BaSr2In2O6 (I4mm) was studied in DFT (r2SCAN), where its mean Bader effective charge QB of Ba equals 1.53 e, its mean Bader effective charge QB of Sr equals 1.61 e, its mean Bader effective charge QB of In equals 1.84 e and its mean Bader effective charge QB of O equals -1.40 e.